According to r²SCAN on r²SCAN+rVV10 geometries, a C atom (in a molecule with no bond to the surface; bonded to H, N and 2 C; one of 2 alike) of intact adsorbed SiH3(NiPr2) on amorphous SiO₂ surface with OH at an areal density of 4.1 nm⁻² (coverage 0.69 per nm²) (remark: one small patch, and a learned potential made the glass; the surface is metastable, as it has a lower form; at best metastable, as a reacted form is lower) has a Bader charge of C (ground state) of 0.33 e, a Bader charge of C (with the core hole, counting its charge) of -0.72 e, an adsorbate's gain of Bader electrons with the core hole (which overstates the charge transfer) of 0.05 and a range of the initial-state C 1s shifts over the like atoms (highest less lowest) of 0.29 eV.